Simulation summary

Compound; Space group; Case; Theory; Debye temperature ΘD from the average sound velocity [K]
SrCaH4; P4/mmm; 1 + 1 superlattice; r²SCAN+D3(BJ); 463.6
orthorhombic Ga₂In₄Sb₃As₃; Pmn2₁, no. 31; 2/2 SL; PET-OMat-S (machine-learned potential); 223.9
monoclinic AuAgCs₂O₂; C2/m, no. 12; 1/1 SL; SevenNet-0 (machine-learned potential); 102.3
monoclinic AlInO₃; Cm, no. 8; -; SevenNet-0 (machine-learned potential); 362.9
tetragonal NbTaSrLi₂O₇; I4mm, no. 107; 1/1 SL; MACE-MPA-0+D3(BJ) (machine-learned potential); 519.3
Sr2SeSO6; Pm; 1 + 1 superlattice; MACE-MPA-0 (machine-learned potential); 306.1
trigonal TiHfCN; P3m1, no. 156; 1/1 SL; MACE-MPA-0 (machine-learned potential); 555.1
orthorhombic Li₃PSe₂S₂; Fmm2, no. 42; 1/1 SL; PET-OMAD-S (machine-learned potential); 226.0
orthorhombic CuNiRh; Imm2, no. 44; -; PET-OMat-S (machine-learned potential); 378.7
V4C2AsP; P-6m2; 1 + 1 superlattice; PET-OMAD-S (machine-learned potential); 683.6
tetragonal HfZrCN; P4/mmm, no. 123; -; DFT (PBEsol); 628.8
orthorhombic GaInPAs; Pmm2, no. 25; 1/1 SL; DFT (PBEsol); 309.4